First-principles data

Compound	Symmetry	Case	Theory	Remark	Result
Cs3Cl2Br	No. 164	(11-20) slab, 12.4 Å slab	r2SCAN	-	EA 0.93 eV
Cd3ZnSe3Te	Pm	In substituting for Zn, 1 in 4	PBEsol	-	ΔE_sub 1.08 eV
RhCo2Ni2Al5	P4/mmm	(110) surface, 6.1 Å film	PBEsol	-	E_vac − EF 4.85 eV
MgSiPAs	I212121	Te substituting for As, 1 in 10	HSE06	-	calculated largest spacing between adjacent energy levels near the Fermi level 1.818 eV; calculated energy of the lowest unoccupied state relative to the highest occupied state 0.000 eV
CrCo5	No. 38	-	PBEsol	doubtful; without LO-TO splitting	highest optical phonon frequency at Γ 310 cm⁻¹
RbCrI3	P-1	neutral Rb vacancy, 30-atom cell	r2SCAN	-	calculated largest spacing between adjacent energy levels near the Fermi level 0.998 eV; calculated energy of the lowest unoccupied state relative to the highest occupied state 0.000 eV
V7Mo2	No. 12	(100) slab, 9.0 Å slab	r2SCAN+rVV10	-	E_vac − EF 3.93 eV
Ru5Ir	No. 189	(10-10) slab, 4.0 Å slab	PBEsol	-	surface energy 3.59 J m-2
TiNb2Ru3	P-3m1	-	SevenNet-0 (machine-learned potential)	-	formation enthalpy -0.39 eV atom⁻¹
BaMo6Te6	No. 174	-	r2SCAN	-	a-axis length 9.592 Å; length of lattice vector c 4.604 Å
La2MnRh4Ge3	No. 115	neutral Rh vacancy (site 3 of 3), 30-atom supercell, elemental reference states	r2SCAN	not the ground state	defect formation energy 1.52 eV
ordered Ge0.5Si2.5C	No. 156	P-on-C substitution (next to 4 Si), 1/8 substitution	MS-PBEl	doubtful: it includes the strain energy of another functional's geometry	ΔE_sub -0.77 eV